PBEsol run on tetragonal lanthanum carbide (I4/mmm) finished: formation energy = -0.13 eV per atom [experiment: formation enthalpy = -17 kcal/mol, or -0.246 eV/atom (298 K)]